Simulation summary

With B2GP-PLYP-D3(BJ)//ωB97X-D3(BJ), we obtain for the reaction SeH(NH2)(g) → Se(NH2)(g) + H(g) (remark: not checked against measurements) a bond dissociation energy (BDE) at 0 K of 2.70 eV.
Calculations on the gas-phase dissociation SnH2(NMe3) → SnH2 + NMe3 with PBE0-D3(BJ)//ωB97X-D3(BJ) (remark: not checked against measurements) yield a bond dissociation energy (BDE) at 0 K of 1.04 eV.